Computed values

compound & space group & theory & result \\
\hline
Ni2MnTi3(PO4)6 & No. 146 & r²SCAN+U & electron mass (along c) 19 m_e \\
BiZnO2F & No. 99 & DFT (r2SCAN) & electron mass (in the ab plane) 0.35 m_e; electron mass (along c) 0.54 m_e \\
Na4Sn3F10 & No. 15 & DFT (r2SCAN) & electron mass (at 14° from c) 1.3 m_e; electron mass (at 14° from the normal to the bc plane) 4.5 m_e; electron mass (along b) 5.4 m_e \\
Cs2Ag2HgCl6 & No. 166 & r²SCAN+rVV10 & electron mass (in the ab plane) 0.24 m_e; electron mass (along c) 0.30 m_e \\
Na4ThS4 & No. 12 & r²SCAN+rVV10 & electron mass (along b) 0.69 m_e; electron mass (along a) 1.5 m_e \\
MgCoCr4O8 & No. 119 & r²SCAN+U & electron mass (in the ab plane) 2.9 m_e; electron mass (along c) 2.3 m_e \\
C7H7NO6Zn & C2/c & r²SCAN+rVV10 & electron mass (at 4° from c) 2.7 m_e; electron mass (at 4° from the normal to the bc plane) 4.7 m_e; electron mass (along b) 5.1 m_e \\
Cs3AgMg2Br8 & No. 164 & r²SCAN+rVV10 & electron mass (in the ab plane) 0.38 m_e; electron mass (along c) 0.54 m_e \\
La3MnAlS7 & No. 173 & DFT (r2SCAN) & electron mass (in the ab plane) 15 m_e; electron mass (along c) 2.7 m_e \\
Na2MnGe2Se6 & No. 140 & r²SCAN+rVV10 & electron mass (in the ab plane) 0.77 m_e; electron mass (along c) 0.67 m_e \\
K2Cu2NpTe4 & No. 12 & r²SCAN+rVV10 & electron mass (at 2° from a) 1.3 m_e; electron mass (along b) 6.2 m_e; electron mass (at 2° from the normal to the ab plane) 25 m_e \\
lead selenate & No. 88 & DFT (r2SCAN) & electron mass (in the ab plane) 0.57 m_e; electron mass (along c) 0.56 m_e \\
Na2TaNbN4 & No. 10 & DFT (r2SCAN) & electron mass (along b) 0.47 m_e; electron mass (at 3° from the normal to the bc plane) 0.71 m_e; electron mass (at 3° from c) 1.4 m_e \\
Cs2KNa2ReO6 & No. 12 & DFT (r2SCAN) & electron mass (at 7° from c) 0.87 m_e; electron mass (at 7° from the normal to the bc plane) 2.4 m_e; electron mass (along b) 3.9 m_e \\
TiOF2 & P4/mmm & DFT (r2SCAN) & electron mass (in the ab plane) 1.1 m_e \\
Na3Y2NpS6 & No. 12 & DFT (r2SCAN) & electron mass (along b) 0.56 m_e; electron mass (at 9° from a) 0.60 m_e; electron mass (at 9° from the normal to the ab plane) 0.81 m_e \\
NaGaNpO5 & C2/c & DFT (r2SCAN) & electron mass (at 4° from c) 1.6 m_e; electron mass (along b) 7.3 m_e; electron mass (at 4° from the normal to the bc plane) 14 m_e \\
Li2MnO2F & P-1 & r²SCAN+U & electron mass (along a) 1.0 m_e; electron mass (at 4° from the normal to the ac plane) 14 m_e \\
BaPb3Cl8 & No. 139 & r²SCAN+rVV10 & electron mass (in the ab plane) 0.36 m_e; electron mass (along c) 1.0 m_e \\
Tl2CaMnBr6 & No. 148 & r²SCAN+U+rVV10 & electron mass (in the ab plane) 0.99 m_e; electron mass (along c) 0.52 m_e \\
HgGaCl3 & P21 & r²SCAN+rVV10 & electron mass (at 10° from a) 0.56 m_e; electron mass (along b) 0.73 m_e; electron mass (at 10° from the normal to the ab plane) 1.2 m_e \\
BaPtCl4 & No. 119 & r²SCAN+rVV10 & electron mass (in the ab plane) 0.68 m_e; electron mass (along c) 12 m_e \\
C20H12AgN3O3 & P-1 & r²SCAN+rVV10 & electron mass (at 3° from b) 0.98 m_e; electron mass (at 6° from the normal to the ab plane) 9.8 m_e; electron mass (at 14° from a) 46 m_e \\
GeVF4 & No. 31 & r²SCAN+U & electron mass (along a) 0.83 m_e; electron mass (along c) 1.1 m_e; electron mass (along b) 1.4 m_e \\
Cu2ZnSiS4 & Pmn21 & DFT (r2SCAN) & electron mass (along a) 0.21 m_e; electron mass (along c) 0.30 m_e; electron mass (along b) 0.36 m_e \\
Dy3NS3 & No. 62 & DFT (r2SCAN) & electron mass (along b) 0.26 m_e; electron mass (along c) 0.90 m_e; electron mass (along a) 1.2 m_e \\
C4H2N5NaO & P21/c & r²SCAN+rVV10 & electron mass (along a) 3.6 m_e; electron mass (normal to the ab plane) 32 m_e \\
barium diselenide & No. 139 & r²SCAN+rVV10 & electron mass (in the ab plane) 1.1 m_e; electron mass (along c) 0.73 m_e \\
Ba6La2Fe4O15 & No. 9 & r²SCAN+U & electron mass (at 11° from the normal to the ab plane) 10 m_e; electron mass (at 11° from a) 15 m_e \\
LiSc(BH4)4 & Ccc2 & DFT (r2SCAN) & electron mass (along b) 4.0 m_e; electron mass (along a) 7.6 m_e; electron mass (along c) 24 m_e \\
Sr3ScAl2O8 & No. 15 & DFT (r2SCAN) & electron mass (at 8° from c) 2.2 m_e; electron mass (along b) 4.7 m_e; electron mass (at 8° from the normal to the bc plane) 10 m_e \\
Li3MnO2F2 & No. 65 & r²SCAN+U & electron mass (along c) 0.93 m_e; electron mass (along a) 24 m_e \\